chalcopyrite MgSiP₂, Pᵢ center
functional: r2SCAN with HSE06 band edges
zero-phonon energy for hole capture at a centre of charge 0: 1.01 eV
lattice relaxation energy for hole capture by the 0 charge state: 0.63 eV

TiSnO4 (Cm), (010) surface, ending in O over TiSnO2, from the bulk band edges
functional: HSE06
CBM depth below vacuum: 5.05 eV

hexagonal Y2O2S (P-3m1), Cl on O's site
functional: HSE06
(0/+1) level relative to the valence band maximum: 3.70 eV
(0/+1) level's depth below the conduction band minimum: 0.44 eV
(-1/0) level relative to the valence band maximum: 4.00 eV
(-1/0) level's depth below the conduction band minimum: 0.15 eV

β-Si₃N₄, Va_N–O_N
functional: HSE06
remark: O_N–v_N(-2) has rearranged away from the named sites; the host may rearrange around O_N–v_N(-3)
(-3/-2) level relative to the valence band maximum: 5.13 eV
(-3/-2) level's depth below the conduction band minimum: 0.65 eV

Cd₃ZnS₄ (P4̄3m)
functional: r2SCAN
formation enthalpy: -0.84 eV/atom

W(Te₁₋ₓSeₓ)₂ (x = 0.3665) (P6₃/mmc), substitutionally disordered alloy
functional: r2SCAN+rVV10
formation enthalpy: -0.26 eV/atom

L12 Ni₃Ge, dilute solid solution of vanadium
functional: r2SCAN
remark: it replaces Ge; with a chemical potential of -0.98 eV for the replaced atom
E_sol relative to the pure solute element: -0.81 eV

UO2(OH)2 (Cmce), (010) surface, ending in OH over O
functional: r2SCAN+rVV10
E_surf: 0.41 J m-2

D022 TaNi₃(101), terminated by a half layer of Ni over Ni and Ta
functional: r2SCAN
scalar surface stress ½ Tr f (positive if tensile): 2.3 N/m

Ti5RhSb2 (I4/mcm), (100) surface, ending in Ti over Sb
functional: r2SCAN
electron work function: 4.17 eV

BaPt₃Au₂(0001) (P6/mmm), terminated by a half layer of BaAu₂ over 3 Pt
functional: r2SCAN
electron work function: 3.74 eV

bixbyite In₂O₃ (Ia3̄), Va_O–Sn_In
functional: r2SCAN
(+1/+3) level relative to the valence band maximum: 1.31 eV

BaMg₃(CO₃)₄ (R32), Li_Mg center
functional: r2SCAN with HSE06 band edges
remark: further charges may be stable
no. of unpaired electrons for defect charge 0: 1
no. of unpaired electrons for defect charge -1: 0.00

Ba₆SnNb₄O₁₈ (R3̄m), Va_Sn center
functional: r2SCAN with HSE06 band edges
(+1/+2) level relative to the valence band maximum: 0.74 eV
(+1/+2) level's depth below the conduction band minimum: 4.02 eV
(-4/+1) level relative to the valence band maximum: 1.25 eV
(-4/+1) level's depth below the conduction band minimum: 3.52 eV

Ca3HfZr2N6 (C2/m), interstitial H, in the growth that favours it most
functional: r2SCAN with HSE06 band edges
formation energy at the VBM for charge state +1: 0.01 eV
formation energy at the VBM for charge state 0: 1.42 eV
formation energy at the VBM for charge state -1: 3.31 eV

SrCaMn₂O₆(010) (Pmc2₁), terminated by 2 O over O, from the bulk band edges
functional: r2SCAN+U
ionization energy: 6.20 eV

tetragonal double perovskite Sr₂GaSbO₆, Ho_Sr center, at the chemical potential limit most favorable to the defect
functional: r2SCAN with HSE06 band edges
formation energy at the VBM for charge state +1: -1.41 eV
formation energy at the VBM for charge state 0: 1.81 eV

RuAsSe (P21), interstitial H, in the growth that favours it most
functional: r2SCAN with HSE06 band edges
formation energy at the VBM for charge state +1: 0.56 eV
formation energy at the VBM for charge state 0: 2.20 eV

HfO2 (Pca21), Sr on Hf's site next to Sr on Hf's site
functional: HSE06
remark: the host may rearrange around Sr_Hf–Sr_Hf(+2)
metastable (+1/+2) level relative to the valence band maximum: 0.67 eV
metastable (+1/+2) level's depth below the conduction band minimum: 5.42 eV

BaAu5 (P6/mmm), (0001) surface, ending in BaAu2 over 3 Au and, on the other side, ending in 3 Au over BaAu2
functional: r2SCAN
mean surface energy γ: 0.89 J m-2
average isotropic surface stress (positive = tensile): 1.6 N/m

Sn(S₁₋ₓTeₓ)₂ (x = 0.3705) (P3̄m1), substitutionally disordered alloy
functional: r2SCAN+rVV10
enthalpy of mixing: 40.5 meV/atom
ΔH_mix/[x(1 − x)]: 0.261 eV per shared site
theoretical density: 5.16 g/cm³
V/V_Vegard − 1: 3.6 %

scheelite-type YTaO₄(101), terminated by O over Y, from the bulk band edges
functional: r2SCAN
CBM depth below vacuum: 0.80 eV

GaN, S_N–Mn_Ga
functional: r2SCAN
pairing energy for (Mn_Ga–S_N)⁺² from Mn_Ga⁺¹ + S_N⁺¹ (positive = bound): -0.22 eV
pairing energy for (Mn_Ga–S_N)⁺¹ from Mn_Ga⁰ + S_N⁺¹ (positive = bound): 0.35 eV
pairing energy for (Mn_Ga–S_N)⁰ from Mn_Ga⁻¹ + S_N⁺¹ (positive = bound): 0.74 eV

Ba3Zr2TiO9 (P-3m1), (10-12) surface, ending in half a plane of O over Ba3Zr2TiO3, from the bulk band edges
functional: HSE06
CBM depth below vacuum: 2.89 eV

stannite Cu2MnSnSe4 (I-42m), (001) surface, ending in half a plane of Cu over 2 Se, pattern: 2 of 2 that end so, from the bulk band edges
functional: HSE06
CBM depth below vacuum: 4.53 eV

Sr₂CuSi₂O₇ (P4̄2₁m), Cu_Si + Si_Cu antisite pair, charge: 0
functional: r2SCAN
ΔE for site exchange of a nearby atom pair: 1.56 eV

InAl₂Sb₃ (Cc), Va_Al center, Wyckoff position 4a at (0.0, 0.25, 0.5), chemical potentials most favourable to the defect
functional: r2SCAN+rVV10 with HSE06 band edges
formation energy at the VBM for charge state +1: 1.72 eV
formation energy at the VBM for charge state 0: 2.37 eV
formation energy at the VBM for charge state -2: 3.40 eV
formation energy at the VBM for charge state -3: 4.14 eV

GaAlN₂ (Pmc2₁), Al_Ga center, at the chemical potential limit most favorable to the defect
functional: r2SCAN with HSE06 band edges
formation energy at the VBM for charge state 0: -0.06 eV

Y₂Te₃ (R3̄m), F_Te center, Wyckoff site 6c, atomic coordinates 0, 0, 0.22
functional: HSE06
remark: further charges may be stable
(0/+1) level relative to the valence band maximum: 1.47 eV
(0/+1) level's depth below the conduction band minimum: 0.04 eV

RbLiO (Pnma), (101) surface, ending in 2 Rb over O
functional: r2SCAN
Δz of surface Rb (positive away from the slab center): -0.04 angstrom

Mg2(BO3)F (Pnma), S on F's site
functional: r2SCAN with HSE06 band edges
remark: further charges may be stable
(+1/+3) level relative to the valence band maximum: 1.02 eV
(+1/+3) level's depth below the conduction band minimum: 5.52 eV
(0/+1) level relative to the valence band maximum: 1.89 eV
(0/+1) level's depth below the conduction band minimum: 4.65 eV
(-1/0) level relative to the valence band maximum: 2.47 eV
(-1/0) level's depth below the conduction band minimum: 4.07 eV

Bi₂Se₂S (R3m), F_S center
functional: HSE06
(0/+1) level relative to the valence band maximum: 1.11 eV
(0/+1) level's depth below the conduction band minimum: 0.00 eV